Calculated properties

## oxygen vacancy with incorporated sulfur near the interface between amorphous SiO₂ and the amorphous InGaZnO₄ beneath it, 1.2 Å into the amorphous InGaZnO4 from interface 2
HSE06 results
remark: one site in one model; includes a wider rearrangement of the stack; a lower structure may be missing; not checked against measurements
passivation reaction energy (negative if exothermic) exchanging atoms with orthorhombic S8 (Fermi level at mid-gap of amorphous InGaZnO4): -0.24 eV
passivation reaction energy (negative if exothermic) from H2S, releasing H2 (Fermi level at mid-gap of amorphous InGaZnO4): 0.18 eV

## Si dangling bond (backed by three O) with added S near the interface of SiO2 on Si(001), 3.1 Å into the amorphous SiO2 from interface 1
r²SCAN results
remark: one site in one model; the site was built around H, so may be tight; a lower structure may be missing; not checked against measurements
passivation reaction energy (negative if exothermic) exchanging atoms with orthorhombic S8 (Fermi level at mid-gap of Si): -1.68 eV
passivation reaction energy (negative if exothermic) from H2S, releasing H2 (Fermi level at mid-gap of Si): -1.40 eV